Calculated properties

formula, system, method, remark, "surface formation energy (mean of both faces, relative to the crystal and free H2O at 0 K) [J/m²]", energy with respect to the bulk monoclinic (P21/c) phase and isolated H2O at 0 K [meV per cation], "bulk energy difference ΔE, parent phase minus monoclinic (P21/c) phase [meV per cation]"
a free-standing (001) film of 6 cation layers cut from polar orthorhombic (Pca21) ZrO2, "polar axis c, in-plane lattice relaxed, with areas as cut, with 1 × (OH⁻ added on the positive face and H⁺ added on the negative face) per 27 Å² cell", r2SCAN on r2SCAN+rVV10 geometries, not checked against measurements, 1.20, 381.9, 50.0